DFT results

| Crystal | Symmetry | Case | Method | Result |
|---|---|---|---|---|
| Zn3Ni2Ca | P6/mmm | - | r²SCAN | density of states at the Fermi energy 0.50 per eV per atom |
| cryolite-type CrNa3F6 | - | - | r2SCAN+U shifted to the HSE06 gap | energy at which direct absorption first reaches 1 per micrometre 6.11 eV; calculated absorption onset relative to the band gap 0.11 eV; energy at which direct absorption first reaches 10 per micrometre 8.66 eV; direct contribution to the absorption coefficient at 589 nm 0.00 per μm; ideal solar cell efficiency for a 0.5 μm thick absorber with direct absorption only 0.0 % |
| SnAl3Mg2 | R-3m | - | r²SCAN | mean atomic volume 20.5 Å^3/atom |
| MnNi2Al5 | I4/mmm | - | r²SCAN | shear modulus μ 78.9 GPa; Young's modulus of elasticity 196 GPa; lateral contraction ratio ν 0.24; ρ 4.84 g/cm3; K 128 GPa; A^U 0.67 |
| AuAgCa | C2/m | - | r²SCAN | Ag–Ag nearest-neighbor distance 2.74 Å; shortest Ag–Au bond length 2.74 Å; shortest Ca–Au bond length 3.07 Å |
| CuCo2Ge2 | Pmma | - | r²SCAN | magnetic polarization J 0.16 T; spin polarization at EF 0.0 % |
| IrNiTa | P6_3/mmc | 193Ir Mössbauer spectroscopy | r²SCAN | δ(Ir) relative to metallic Ir 0.91 mm/s |
| AuSiF6 | P-1 | - | r²SCAN | density of states effective mass for electrons 40 m_e; effective density of states for electrons at T = 300 K 6.4e+21 cm^-3; spacing of the two lowest conduction bands in the spin channel of the CBM 2.33 eV; DOS effective mass m*_DOS (holes) 31 m_e; effective density of states in the valence band at 300 K 4.3e+21 cm^-3; energy offset ΔE to the next same-spin valence band 0.33 eV |